Task: estimate the DFT-LDA result for the (10-10) surface of La3AgAl3Ge2 (space group P-62m) (18.9 Å film) (remark: doubtful: it includes the strain energy of another functional's geometry).
Answer: surface energy γ 1.09 J m⁻²

Task: estimate the r2SCAN+SOC result for TaSn2 (010) (space group Fddd, No. 70) (7.3 Å thick film) (remark: doubtful: it includes the strain energy of another functional's geometry).
Answer: surface energy γ 1.30 J m⁻²

Q: What does DFT-LDA give for PbGeTeO6 (11-20) (space group P312, No. 149) (5.1 Å thick film) (remark: doubtful: it includes the strain energy of another functional's geometry)?
A: The surface energy γ is 1.11 J m⁻².

Q: What does PET-OMat-S (machine-learned potential) give for VIr8Ni2 (100) (space group C2/m, No. 12) (6.5 Å thick film)?
A: The surface energy γ is 2.53 J m⁻².

Q: What does HSE give for In4AlP4Sb (100) (space group I-4m2, No. 119) (6.3 Å thick film) (remark: doubtful: it includes the strain energy of another functional's geometry)?
A: The surface energy γ is 0.68 J m⁻².

Q: What does r2SCAN+D3(BJ)-ATM give for CuGe2P3 (010) (space group Cc, No. 9) (11.3 Å thick film)?
A: The surface energy γ is 1.04 J m⁻².

Q: What does GGA-PBEsol give for KTlAu2Te2 (11-20) (space group P-3m1, No. 164) (4.7 Å thick film)?
A: The surface energy γ is 0.22 J m⁻².

Q: What does MACE-MPA-0 (machine-learned potential) give for MgY2HfO6 (010) (space group P21/c, No. 14) (11.3 Å thick film)?
A: The surface energy γ is 1.29 J m⁻².

Task: estimate the GGA-PBEsol result for Ti4CuAl3 (11-20) (space group R3m, No. 160) (5.7 Å thick film) (remark: doubtful: the cells may differ in a second way, such as a distortion that only some of them made, so their differences needn't come from the stated change).
Answer: surface energy γ 1.60 J m⁻²

Q: What does HSE give for Sr3SSe2 (11-20) (space group P-3m1, No. 164) (6.5 Å thick film)?
A: The surface energy γ is 0.85 J m⁻².

Task: estimate the GGA-PBEsol result for HfRhPtIn (100) (space group I-4m2, No. 119) (8.4 Å thick film).
Answer: surface energy γ 1.82 J m⁻²

Q: What does GGA-PBEsol give for NbNiSi (100) (space group P4/nmm, No. 129) (3.5 Å thick film)?
A: The surface energy γ is 2.79 J m⁻².

Task: estimate the PET-OMat-S (machine-learned potential) result for the (100) surface of AgCl (space group P42/mnm) (10.6 Å film).
Answer: surface energy γ 0.06 J m⁻²

Task: estimate the N12 result for the (001) surface of Ti3SiC (space group Pnma) (11.8 Å film) (remark: doubtful: it includes the strain energy of another functional's geometry).
Answer: surface energy γ 2.71 J m⁻²

Task: estimate the GGA-PBEsol result for Sc6Rh5Ge (001) (space group Immm, No. 71) (13.7 Å thick film).
Answer: surface energy γ 1.67 J m⁻²

Q: What does PET-OMat-S (machine-learned potential) give for SrAu2AgAl2 (10-10) (space group P-3m1, No. 164) (11.5 Å thick film)?
A: The surface energy γ is 1.06 J m⁻².